- HfAg₃ (P6₃/mmc): r²SCAN ρ_calc 11.30 g/cm^3, ⟨d_NN⟩ 2.926 Å, unit-cell parameter a 6.009 Å, unit-cell parameter c 9.435 Å, average distance from the Ag site to its 12 nearest neighbors 2.966 Å
- HfWV₂O₈ (P2): HSE03 magnetic moment per atom 0.33 μ_B/atom
- Ga3AlN2Sb2 (Cm): GGA-PBE (remark: doubtful: it includes the strain energy of another functional's geometry) formation energy per atom -0.02 eV per atom
- CdNi₃O₄ (Pm3̄m): TPSS magnetic moment per atom 0.75 μ_B/atom
- chlorargyrite (AgCl): GGA-PBEsol formation energy per atom -0.58 eV per atom [experiment: formation enthalpy = -127 kJ/mol (298.15 K)]
- AlB2As3 (P-3m1), at 4.5 GPa: PBEsol+D3(BJ) N(E) within ~0.4 eV of E_F 0.330 states/eV per atom
- TiSi₂O₆ (C222), -2.25% equibiaxial strain in (100): rigid-ion Morse (force field) atomic volume 15.2 Å^3/atom
- Cu₄SnAs₄ (P4̄3m): PET-MAD-S 1.6 (machine-learned potential) formation energy per atom 0.16 eV per atom
- SnSi4Ge5 (I-4), +1% uniaxial strain along [100]: HSE06@PBE calculated smallest direct gap 1.764 eV
- TaNbMo₄ (F4̄3m): SevenNet-0 (machine-learned potential) bulk modulus 203 GPa
- ZrTaC₂ (P4/mmm), [001], [110] shear strain component = +2.25%: PET-OMAD-S (machine-learned potential) lowest zone-centre optic mode frequency (negative when imaginary) 188.6 cm^-1
- Ga2SiO5 (Pnma): SevenNet-0 (machine-learned potential) modulus of rigidity (Hill average) 60.15 GPa, E_Hill 156.2 GPa, Hill-averaged Poisson ratio 0.298, longitudinal wave velocity of the polycrystalline aggregate 6.913 km/s, transverse elastic wave velocity in the polycrystal 3.705 km/s, elastic Debye temperature θ_D 542.2 K